DFT results

Task: estimate the r2SCAN result for the Nᵢ defect in Ni₁₉Y₃B₁₀ (space group No. 12).
Answer: Eb of one added N atom -0.57 eV, relaxation volume Ω_rel of an interstitial nitrogen atom 7.5 Å^3 and change in total cell magnetisation on addition of one nitrogen atom 0.00 μB

Q: What does a hydrogen-like model (on r2SCAN's band mass) give for the Zr_Bi defect in bismuth oxysulphide (Bi₂O₂S) (space group No. 58) (remark: a hydrogen-like estimate)?
A: The zirconium donor binding energy below the conduction band edge with the HSE06 hybrid functional is 0.00 eV.

Q: What does r2SCAN give for an inverse trirutile WCr₂O₆(0 0 1) slab (space group No. 136)?
A: The surface formation energy is 1.62 J m-2.

Q: What does HSE06 give for copper(II) tetracyanidoborate (CuB₂C₈N₈) (space group No. 12)?
A: The calculated band gap Eg is 4.79 eV.

Q: What does HSE06 give for BiPrCaBaO₆ (space group No. 2) (remark: 4f levels left out)?
A: The calculated band gap Eg is 3.54 eV.

Task: estimate the r2SCAN+rVV10 result for MnCaSe₂ (space group No. 166).
Answer: theoretical density 4.63 g/cm³, signed distance to the hull of all other phases (positive above) 54 meV per atom and cohesive energy per atom 4.35 eV per atom

Task: estimate the r2SCAN+rVV10 result for MoPt (space group Pmma).
Answer: B0 306 GPa

Task: estimate the r2SCAN+U result for Mn₁₆O₃SF₂₄ (space group No. 121).
Answer: maximum magnetic moment on an individual atom 4.21 μB, saturation magnetization 0.00 T and lowest energy among non-FM spin configurations, referenced to FM -24 meV per magnetic atom